First-principles data

When the (110) surface of Fe2PtNi3 (P4/mmm) (7.3 Å film) is calculated with WC (remark: doubtful: it includes the strain energy of another functional's geometry), the surface energy per unit area is 2.68 J m-2.